formula & system & method & remark & avg. NN bond length at the Te atom [Å] & displacement of the Te atom from its ideal lattice site [Å] & mean nearest-neighbour distance at the substitution site in the pristine host [Å] \\
\hline
2H-phase MoSe$_{2}$ (P63/mmc) with 2.08% Te-for-Se substitution (dopant concentration 6.7×10²⁰ cm⁻³) & bulk layered crystal, periodic array of neutral dopants, at the undoped r2SCAN+rVV10 lattice, site symmetry 3m & r2SCAN+rVV10 & not checked against measurements & 2.698 & 0.21 & 2.530 \\